non-crystalline InGaZnO₄, In atom (bonded to 6 O; 2.61 Å from the defect) at interstitial H (charge +1; as a hydroxyl; nearest metals Ga at 2.4 Å, Ga at 2.5 Å, In at 2.5 Å, In at 2.6 Å and Zn at 3.3 Å)
functional: HSE06 on r2SCAN geometries
remark: such values missed their lab check, which had only other elements; a learned potential made the glass
¹¹⁵In C_Q: -87 MHz